Simulation summary

r2SCAN+SOC predicts that V2NbSi6 (C222, orthorhombic) has a calculated band gap Eg of 0.0 eV. HSE06 gives Ga2MgSr (R3m, rhombohedral) a calculated band gap Eg of 0.0 eV. GGA-PBEsol predicts that Cd5SSe3Te (R3m, rhombohedral) (at 8 gigapascals) (remark: without LO-TO splitting) has a highest-frequency Γ mode without LO–TO splitting of 316 cm⁻¹. GGA-PBEsol predicts that barium metaniobate (C2/m, monoclinic) has a bulk elastic modulus of 88 GPa. GGA-PBEsol predicts that NiCo2Cd3 (P4/mmm) has a density of states within about 0.2 eV of the Fermi energy of 1.333 states/eV per atom, a near-EF spin polarization of -59.21 %, a modulus of rigidity (Hill average) of 32.30 GPa, a Hill Young's modulus EH of 89.14 GPa, a second-order elastic constant C11 of 129.2 GPa and a second-order elastic constant C12 of 124.0 GPa. GGA-PBEsol predicts that LuCoPO (P4/nmm) (+1.5% biaxial strain in the (001) plane, other dimensions held) has a magnetization M of 0.1 μ_B/atom. GGA-PBEsol gives GaHf2C (R-3m, rhombohedral) (uniaxially strained by -1.5% along [11-20]) a V/N of 16 Å³ per atom. r2SCAN+SOC predicts that AuMgSr2 (Amm2, orthorhombic) has a V/N of 33 Å³ per atom. r²SCAN gives Mo2Nb (Cmcm, orthorhombic) (at 4 gigapascals) a V/N of 16 Å³ per atom. GGA-PBEsol predicts that KAlSbH (R3m) has a second-order elastic constant C33 of 42.30 GPa, a second-order elastic constant C44 of 10.62 GPa, a polycrystalline Poisson's ratio ν (Hill average) of 0.255, a polycrystalline longitudinal elastic wave velocity vl of 3.997 km/s, a polycrystalline shear wave velocity of 2.291 km/s and a Debye temperature from elastic constants of 257.5 K. GGA-PBEsol gives AgTeO (P1) (-3% biaxial strain in the (001) plane, other dimensions held) a mean nearest-neighbour (NN) spacing of 2.181 Å, a minimum distance from O to its nearest neighbors of 1.903 Å and a maximum first-shell O–neighbour separation r_max of 1.924 Å. PET-OMAD-S (machine-learned potential) predicts that dititanium carbide (P-3m1, trigonal) has a V/N of 13 Å³ per atom. optB88-vdW gives Ru2Ni2SrBaGe4 (C222, orthorhombic) (remark: doubtful: it includes the strain energy of another functional's geometry) a heat of formation of -0.5 eV/atom. DD-RSH-CAM+SOC predicts that bismuth metasilicate (Cmc21, orthorhombic) (shear strain of +2.4% between the [001] and [010] directions) has a calculated minimum direct band gap of 4.671 eV. r²SCAN predicts that SnHfO4 (P-421m, tetragonal) (remark: doubtful: two programs disagree under PBEsol) has a κph(300 K) perpendicular to the c axis of 19.01 W/m-K and an isotropic average of the lattice thermal conductivity tensor at room temperature in the absence of isotopic disorder of 21.57 W/m-K. r²SCAN gives CuAgZnSiSTe3 (P1) (+0.8% biaxial strain in the (001) plane) a V/N of 26 Å³ per atom. HSE06 predicts that In3Ru (P42/mnm, tetragonal) ((110) biaxial strain, ε = +2.4%) has a calculated band gap Eg of 0.5 eV. GGA-PBEsol predicts that NaLiAu2Pb2Te4 (P2) (-3% uniaxial strain along [100], other dimensions held) has a calculated band gap Eg of 0.5 eV. HSE06 gives In2Ga2PAs3 (Pmm2) a minimum optical phonon frequency ω_min at the Γ point (imaginary modes negative) of 55.11 cm⁻¹. GGA-PBEsol predicts that Zn3PbSeTe3 (Pmm2, orthorhombic) has a calculated band gap Eg of 0.7 eV. HISS gives MgCu2I4 (I-42m, tetragonal) a CBM effective mass of 0.25 mₑ. r²SCAN predicts that SnGeTiO6 (P312, trigonal) has a V/N of 10 Å³ per atom. r²SCAN predicts that ZnRu3 (P-6m2, hexagonal) ((10-10) biaxial strain, ε = +1%) has a unit cell dimension c of 8.602 Å, a mass density of 11.11 g/cc, a mean nearest-neighbour (NN) spacing of 2.628 Å, a minimum distance from Zn to its nearest neighbors of 2.709 Å, a maximum first-shell Zn–neighbour separation r_max of 2.741 Å and a lattice strain Δd/d0 of the (10-10) planes of -0.582 %. PET-OMAD-S (machine-learned potential) gives RuTiNbC (P-6m2, hexagonal) a modulus of rigidity (Hill average) of 71.19 GPa, a Hill Young's modulus EH of 193.2 GPa, a second-order elastic constant C11 of 366.4 GPa, a second-order elastic constant C12 of 140.3 GPa, a second-order elastic constant C13 of 152.2 GPa and a second-order elastic constant C33 of 413.4 GPa. PBEsol+U gives VNbGaCrO8 (Cm, monoclinic) a maximum local spin moment of 2.973 μB. HSE06 gives In4V2Hf (I4/mmm, tetragonal) a heat of formation of 0.1 eV/atom. r²SCAN gives BeZn3S2Te2 (Amm2) a one-third of the trace of the high-frequency dielectric tensor of 6.552 and a long-wavelength refractive index n∞ averaged over polarisation directions of 2.560. PET-MAD-S 1.6 (machine-learned potential) predicts that Ga5N2As3 (R3m, rhombohedral) has a heat of formation of -0.2 eV/atom. HSE06 gives Ru2BaSb2 (I4/mmm, tetragonal) a minimum optical phonon frequency ω_min at the Γ point (imaginary modes negative) of 88.70 cm⁻¹. r²SCAN gives InSrN (P4/nmm, tetragonal) a V/N of 21 Å³ per atom. GGA-PBEsol predicts that W6TiTa (Cmmm, orthorhombic) has a V/N of 16 Å³ per atom. HSE06 gives SnPb6Se7 (R-3m, rhombohedral) a calculated band gap Eg of 0.6 eV.